Simulation summary

Task: estimate the EV93 result for a neutral phosphorus monovacancy (5-fold site) in Ca₂Ni₄ZnP₃ (P4̄m2) (30 atoms/cell).
Answer: density of states within about 0.4 eV of the Fermi level 0.500 states/eV per atom

Q: What does optB88-vdW give for SrLaAuIn (F4̄3m)?
A: The density of states within about 0.4 eV of the Fermi level is 0.691 states/eV per atom.

Q: What does PBEsol give for an iron dopant on an iridium site (site 5 of 5) in Nb₅Ir₇ (Pmm2) (1 of 14 replaced)?
A: The density of states within about 0.4 eV of the Fermi level is 0.847 states/eV per atom, the spin polarisation near the Fermi level is -3.44 %, the net spin moment of the cell is 1.515 μB and the largest spin moment on one atom is 1.750 μB.

Q: What does HSE06 give for Sc₄InBiN₂ (Amm2)?
A: The density of states within about 0.4 eV of the Fermi level is 0.395 states/eV per atom.

Task: estimate the MS1 result for a neutral magnesium-on-titanium antisite defect in MgTiCu₄ (P4/mmm) (24 atoms/cell).
Answer: density of states within about 0.4 eV of the Fermi level 0.448 states/eV per atom, spin polarisation near the Fermi level 8.71 % and largest spin moment on one atom 0.529 μB

Task: estimate the PBEsol result for Nb substituting for Ta in Ta4AlSi (P4/mcc) (1 in 16).
Answer: density of states within about 0.4 eV of the Fermi level 0.601 states/eV per atom

Q: What does r2SCAN give for CaMgRu₂O₆ (P312) (remark: not the ground state)?
A: The density of states within about 0.4 eV of the Fermi level is 0.399 states/eV per atom, the spin polarisation near the Fermi level is -16.29 % and the largest spin moment on one atom is 0.959 μB.

Task: estimate the LDA result for a neutral ruthenium-on-zinc antisite defect in RuCu₃Zn₄ (P4/mmm) (32 atoms/cell).
Answer: density of states within about 0.4 eV of the Fermi level 0.425 states/eV per atom

Q: What does r2SCAN+D3(BJ)-ATM+SOC give for a neutral In vacancy (13-fold site) in In2Al (Fddd) (36-atom cell)?
A: The density of states within about 0.4 eV of the Fermi level is 0.427 states/eV per atom.

Task: estimate the r2SCAN result for Hf2MoPb (P4/mmm).
Answer: density of states within about 0.4 eV of the Fermi level 0.458 states/eV per atom

Q: What does WC give for B2 PdAl (Pm3̄m)?
A: The density of states within about 0.4 eV of the Fermi level is 0.315 states/eV per atom.

Q: What does HSEsol give for MgVRu₂ (P4/mmm)?
A: The density of states within about 0.4 eV of the Fermi level is 0.522 states/eV per atom.

Task: estimate the r2SCAN result for Cd substituting for Ga (4-fold site) in Sc3RuCoGa4 (P3) (1 in 12).
Answer: density of states within about 0.4 eV of the Fermi level 0.539 states/eV per atom

Task: estimate the HSE06 result for Mg₂HfPt₃ (P3̄m1).
Answer: density of states within about 0.4 eV of the Fermi level 0.386 states/eV per atom

Q: What does PBEsol give for a scandium dopant on a tantalum site in Ta₂W₃Mo₂ (C2/m) (x_Sc = 25%)?
A: The density of states within about 0.4 eV of the Fermi level is 0.544 states/eV per atom.

Task: estimate the HISS result for a cobalt dopant on a copper site in LaCu₂Zn₂ (I4/mmm) (1 of 10 replaced).
Answer: density of states within about 0.4 eV of the Fermi level 0.479 states/eV per atom

Q: What does r2SCAN-L give for TiRuAl₅ (P4/mmm)?
A: The density of states within about 0.4 eV of the Fermi level is 0.427 states/eV per atom.

Q: What does rVV10 give for a tin dopant on a bismuth site in BiTeSe₄ (P1̄) (1 of 6 replaced)?
A: The density of states within about 0.4 eV of the Fermi level is 0.523 states/eV per atom.

Q: What does HISS give for a tantalum dopant on a molybdenum site in MgMo₂Si₂ (P4/mbm) (1 of 12 replaced)?
A: The density of states within about 0.4 eV of the Fermi level is 0.125 states/eV per atom.

Task: estimate the HSE06 result for a neutral rhodium monovacancy in Rh₂Pt₇ (P3̄1m) (27 atoms/cell).
Answer: density of states within about 0.4 eV of the Fermi level 1.077 states/eV per atom

Task: estimate the HSE03 result for a neutral Ca vacancy in CaPdNiAl5 (Imm2) (32-atom cell).
Answer: density of states within about 0.4 eV of the Fermi level 0.339 states/eV per atom

Task: estimate the rev-vdW-DF2 result for an aluminum dopant on a palladium site in 1T-palladium ditelluride (1 of 9 replaced).
Answer: density of states within about 0.4 eV of the Fermi level 0.475 states/eV per atom

Task: estimate the PBEsol result for a neutral silver-on-palladium antisite defect in CuPt-type PdAg (32 atoms/cell).
Answer: density of states within about 0.4 eV of the Fermi level 0.474 states/eV per atom

Q: What does r2SCAN give for a cobalt dopant on a manganese site (next to 2 Fe and 6 Mn) in Mn₃Fe₄ (Fmm2) (x_Co = 16.7%) (remark: doubtful)?
A: The density of states within about 0.4 eV of the Fermi level is 0.731 states/eV per atom, the spin polarisation near the Fermi level is 10.83 %, the net spin moment of the cell is 26 μB and the largest spin moment on one atom is 2.960 μB.

Q: What does N12 give for delta-Al3Ni2 (P-3m1)?
A: The density of states within about 0.4 eV of the Fermi level is 0.294 states/eV per atom.

Task: estimate the OFR2 result for a gold dopant on a palladium site in Rh₇Pd (Fm3̄m) (1 of 4 replaced).
Answer: density of states within about 0.4 eV of the Fermi level 1.551 states/eV per atom

Task: estimate the MGGAC result for Ru₃NiAl₄ (Pmmm).
Answer: density of states within about 0.4 eV of the Fermi level 0.471 states/eV per atom

Q: What does AM05 give for SrCaMg4Pt2 (Pm)?
A: The density of states within about 0.4 eV of the Fermi level is 0.527 states/eV per atom.

Q: What does HSE06 give for a neutral Cu vacancy in SrCu2Al3 (Cmcm) (24-atom cell)?
A: The density of states within about 0.4 eV of the Fermi level is 0.239 states/eV per atom.

Q: What does mBEEF give for a lithium dopant on a silver site (site 4 of 4) in Sr₂Ag₅Al₃ (C222) (1 of 15 replaced)?
A: The density of states within about 0.4 eV of the Fermi level is 0.320 states/eV per atom.

Task: estimate the HSE06 result for a zinc dopant on a copper site (next to 8 Cu) in β1-Cu₃Al (x_Zn = 16.7%).
Answer: density of states within about 0.4 eV of the Fermi level 0.184 states/eV per atom

Task: estimate the HSEsol result for a neutral gold-on-tin antisite defect in Au₃In₄Sn₂ (P3̄m1) (36 atoms/cell).
Answer: density of states within about 0.4 eV of the Fermi level 0.322 states/eV per atom